Calculated properties

Formula, Case, Functional, Remark, Formation energy (against Al(s)) [eV]
atomic Al adsorbed on Al-terminated RuAl(100) precovered with 14.9 Al per nm², cell cross-section 1.61 nm^2, optB88-vdW//rev-vdW-DF2, the same calculation in rev-vdW-DF2 missed its lab check on clean surfaces; the layer is metastable, -0.05